Calculated properties

Compound	Space group	Case	Theory	Result
Be4 Cu1 Pt1	F-43m, No. 216	-	linear response in PBEsol	electron-phonon coupling constant 0.30
caesium tetrafluorobromate	I4/mcm, No. 140	-	HSE06	E_form -1.64 eV per atom
hexagonal perovskite BaLa4Ti4O15	-	-	r2SCAN	E_form -3.59 eV per atom
ordered Sr0.5Ca3.5Pd	C2/m, No. 12	-	r2SCAN, from the optical spectrum	Drude plasma energy ħω_p 2.55 eV
NbS3	P21/m	-	r2SCAN	bandwidth of hyperbolic dispersion 1.36 eV; C*_ab 13; L* 68; a* (+ red, − green) -1; b* color value (+ yellow, − blue) 13; smallest principal plasma frequency ħω_p 1.64 eV
S7 Te1	Cm, No. 8	-	r2SCAN	average electron effective mass 1.03 m₀
YPd2In	Fm-3m	-	PBEsol	density 9.23 g/cc; total density of states (TDOS) at E_F 0.50 per eV per atom
H4 Ir1 Mg1	P4/mmm, No. 123	-	r2SCAN	average volume per atom 8.9 Å3/atom
Cl6 Na1 Rb1 Te1	P312, No. 149	-	r2SCAN+rVV10	E_form -1.44 eV per atom
F2 O1 Sc1 Tl1	P4/mmm, No. 123	-	an optimally tuned hybrid (PBE-based)	tuned amount of Fock exchange in the short range 21.1 %; spread Ω of the Wannier function used in the optimal tuning 1.37 Å²
NiIrH6	P-1	-	r2SCAN	average volume per atom 6.7 Å3/atom
tin selenohypodiphosphate	Pc, No. 7	-	a fit to the RPA's screening (on r2SCAN's bands)	inverse screening length μ 1.19 Å⁻¹
Cs3VO4	Imm2	-	r2SCAN+rVV10	density 4.62 g/cc; E_compound − E_competing phases 38 meV atom⁻¹; cohesive energy E_c 4.71 eV per atom
In2 P2 S6	R3, No. 146	-	r2SCAN+rVV10	average electron effective mass 0.61 m₀
B1 Na2 P2 Rb1	I4/mmm, No. 139	-	DD-RSH-CAM with spin-orbit coupling	calculated band gap 3.30 eV
I2 O5 Sc2 Sr3	Cmmm, No. 65	-	r2SCAN+rVV10	average electron effective mass 0.85 m₀
Al1 Mg4 Na1 P4	C2/m, No. 12	gap: HSE06, wavelength: 589, thickness: 500	an independent-particle absorption spectrum (r2SCAN, shifted to HSE06's gap)	calculated offset of the absorption edge above E_g 1.05 eV; n(589 nm) 2.94; birefringence at 589 nm 0.121
germanium(II) chloride	P-3m1, No. 164	-	r2SCAN+rVV10	E_form -0.87 eV per atom
O5 Po2 Rb2	Pba2, No. 32	-	r2SCAN	magnetization M 0.00 μB/atom
B1 O4 V1	I-4, No. 82	-	r2SCAN, of the electrons alone, at long wavelengths	refractive index (RI) 1.851; linear birefringence 0.011
F4 Na1 Tl1	I4_1/amd, No. 141	-	HSE06	calculated band gap 4.05 eV
Ti2CH3	P-3m1, No. 164	-	r2SCAN	E_form -0.52 eV per atom
Rb2CdIn4As	P4mm	-	r2SCAN	density 5.47 g/cc; E_compound − E_competing phases 40 meV atom⁻¹; cohesive energy E_c 2.19 eV per atom; total density of states (TDOS) at E_F 0.23 per eV per atom
YPI	C2/m	-	rev-vdW-DF2	density 4.37 g/cc; total density of states (TDOS) at E_F 0.161 per eV per atom